| crystal | system | method | remark | initial-state Zn 1s binding-energy shift (relative to its element's mean in the defect-free film) [eV] | initial-state Zn 1s binding-energy shift (relative to the same atom without the defect) [eV] |
|---|---|---|---|---|---|
| non-crystalline In-Zn oxide of metal composition In:Zn = 1:5 | Zn atom (bonded to 4 O; 3.50 Å from the defect) at an O vacancy holding one H (charge -1; as H on metal; the missing O was bonded to 4 Zn; nearest metals Zn at 1.7 Å, Zn at 1.8 Å, Zn at 1.9 Å, Zn at 2.1 Å and Zn at 3.2 Å) | r²SCAN | not checked against measurements; a learned potential made the glass; it may ionize in a larger cell; metals trap two of the electrons, and in HSE06 such forms are almost never as stable as charge +1; without the cell's charged background, about 0.2 eV higher per unit of positive charge; with the core hole its sign may differ | -0.14 | -0.01 |
| non-crystalline In-Zn oxide of metal composition In:Zn = 2:1 | Zn atom (bonded to 4 O; 3.23 Å from the defect) at interstitial H (charge -1; as a hydroxyl; nearest metals In at 2.4 Å, In at 2.7 Å, In at 2.7 Å, In at 2.8 Å and Zn at 2.8 Å) | r²SCAN | not checked against measurements; a learned potential made the glass; the structure isn't a minimum in HSE06; it may ionize in a larger cell; metals trap two of the electrons, and in HSE06 such forms are almost never as stable as charge +1; without the cell's charged background, about 0.2 eV higher per unit of positive charge; with the core hole its sign may differ | -0.12 | 0.03 |